Mo3Co2Al6 in P-1, no. 2 was studied in DFT-PBE, where its atomic volume equals 14.3 Å³ per atom.
ordered GeTe0.5Se0.5 in Pmc21, no. 26 was studied in rVV10, where its lowest zone-center optical phonon frequency (negative if imaginary) equals 16.67 1/cm.
Within TPSS, bismuth orthovanadate (BiVO4) in I-4m2, no. 119 (at a pressure of 5 GPa) is found to have an electronic DOS in a window of about ±0.2 eV centered on the Fermi energy of 0.078 states/eV per atom.
PtAuCu2Zn4 in Pmmm, no. 47 was studied in PET-OMat-S (machine-learned potential), where its atomic volume equals 14.3 Å³ per atom.
Ta2Ag in P-3m1 was studied in DFT-PBE, where its lowest zone-center optical phonon frequency (negative if imaginary) equals -28.54 1/cm.
FeCo2Mn in Pmmm, no. 47 was studied in DFT-PBE, where its electronic DOS in a window of about ±0.2 eV centered on the Fermi energy equals 1.255 states/eV per atom, its average band velocity magnitude at E_F equals 2.643 10⁵ m/s, its spin polarization around the Fermi energy equals 30.78 % and its largest atomic spin magnetic moment equals 1.865 Bohr magnetons.
MgCr4O8 in F-43m, no. 216 (in the ferromagnetic phase) was studied in DFT-PBE, where its atomic volume equals 11.1 Å³ per atom.
Within PBE+D3, K2Hg2BiSb in P-6m2, no. 187 (at a pressure of 3 GPa) (remark: doubtful: it relaxed to a cell whose proportions differ from the given one's by over 8%) is found to have an atomic volume of 28.5 Å³ per atom.